Formula, Space group, Case, Functional, Remark, Arrhenius activation energy at 300 °C of the net-transport (not tracer) diffusivity of Re (along b) [eV], Log10 of the net-transport (not tracer) diffusivity of Re in cm²/s at 100 °C (along b), Log10 of the net-transport (not tracer) diffusivity of Re in cm²/s at 300 °C (along b), Log10 of the net-transport (not tracer) diffusivity of Re in cm²/s at 400 °C (along b), Prefactor of the net-transport (not tracer) diffusivity of Re (along b) [cm²/s], Activation volume of the net-transport (not tracer) diffusivity of Re (along b) [atomic volumes]
Al6Re, "Cmcm, No. 63", stoichiometric compound, r²SCAN + transition-state theory with r²SCAN vibrations, this method missed its lab check on diffusion in compounds; a lower path may exist, 4.13, -54.0, -34.5, -29.2, 60, -0.95